{"compound": "gallium mononitride", "system": "vacancy-iron pair (V(N)–Fe(Ga)), charge +2, spin 2, about Cs symmetry, nucleus: Ga with 4 N at 1.94 to 1.97 Å, 3.03 Å from the atom with the most spin, mean of 2 alike", "method": "DD-PBE0 on HSE06 geometries", "remark": "the isotropic part lacks core polarization", "isotropic ⁶⁹Ga hyperfine coupling a [MHz]": 9.12, "axial ⁶⁹Ga hyperfine coupling b (A∥ = a + 2b) [MHz]": 1.15}
{"compound": "InGaZnO4", "space_group": "P2/m", "system": "interstitial H next to interstitial O, Ga and Zn ordered in rows, charge 0, spin 1/2, about C1 symmetry, nucleus: Ga with 5 O at 1.84 to 2.17 Å, 3.58 Å from the atom with the most spin", "method": "DD-PBE0 on HSE06 geometries", "remark": "this charge is never the stable one; the isotropic part lacks core polarization", "isotropic ⁶⁹Ga hyperfine coupling a [MHz]": -18.8, "axial ⁶⁹Ga hyperfine coupling b (A∥ = a + 2b) [MHz]": 2.15}
{"compound": "zinc-blende GaAs", "space_group": "F-43m", "system": "vacancy of As next to a vacancy of Ga, charge +1, spin 1/2, about Cs symmetry, nucleus: Ga with 4 As at 2.45 to 2.47 Å, 2.45 Å from the atom with the most spin", "method": "HSE06", "remark": "sensitive to the k-mesh; the isotropic part lacks core polarization", "isotropic ⁶⁹Ga hyperfine coupling a [MHz]": -53.3, "axial ⁶⁹Ga hyperfine coupling b (A∥ = a + 2b) [MHz]": 2.93}
{"compound": "beta-gallium sesquioxide", "system": "gallium monovacancy (V(Ga)), charge +2, spin 3/2, on the Ga site with 4 O at a mean 1.84 Å, about C1 symmetry, nucleus: Ga with 6 O at 1.85 to 2.22 Å, part of the defect, 3.5 Å from the atom with the most spin", "method": "r2SCAN on HSE06 geometries", "remark": "a lower, rearranged state exists; the state is in doubt; the ground state is unsure; the isotropic part lacks core polarization; in a test radical the isotropic part was over 25% off the all-electron value", "isotropic ⁶⁹Ga hyperfine coupling a [MHz]": -35.3, "axial ⁶⁹Ga hyperfine coupling b (A∥ = a + 2b) [MHz]": -0.57}
{"compound": "gallium monophosphide", "system": "phosphorus monovacancy (V(P)), charge +2, spin 1/2, about C3v symmetry, nucleus: Ga with 3 P at 2.31 Å, 4.32 Å from the atom with the most spin", "method": "DD-PBE0 on HSE06 geometries", "remark": "this charge is never the stable one; the isotropic part lacks core polarization", "isotropic ⁶⁹Ga hyperfine coupling a [MHz]": 30.2, "axial ⁶⁹Ga hyperfine coupling b (A∥ = a + 2b) [MHz]": 23.7}